Simulation summary

Compound; System; Method; Remark; Result
a free-standing (101) film of 8 cation layers cut from polar orthorhombic (Pca21) Hf0.5Zr0.5O2; polar axis c, Hf and Zr in alternate planes, with 1 × (O²⁻ added on the positive face and O²⁻ taken off on the negative face) per 37 Å² cell; PBEsol on r2SCAN+rVV10 geometries; "not checked against measurements; includes the effect of the field from its faces' net charge; the bare film is only metastable; it may have no barrier to the lower form; only metastable"; energy change ΔE on adding charges to the faces of the bare film, per pair (negative if exothermic) 0.488 eV
free-standing (101) slab of tetragonal (P42/nmc) HfO2 with 5 cation layers; hkl in the 3.6 × 3.6 × 5.2 Å cell setting, NH-for-O substitution at 2 per 45 Å² on each face; r2SCAN on r2SCAN+rVV10 geometries; "not checked against measurements; the bare film is only metastable; it may have no barrier to the lower form; only metastable"; reaction energy relative to the bare film per O replaced by NH, with NH3 consumed and H2O released (negative if favorable) 0.989 eV
free-standing (001) slab of tetragonal (P42/nmc) ZrO2 with 6 cation layers; indexed with a = 3.6 Å, b = 3.6 Å, c = 5.2 Å, O adatoms in a peroxo configuration, 1 per 26 Å² cell on each face; r2SCAN on r2SCAN+rVV10 geometries; "not checked against measurements; the bare film is only metastable"; reaction energy per O added to the bare film as a peroxide from O2 (negative if favourable) 0.054 eV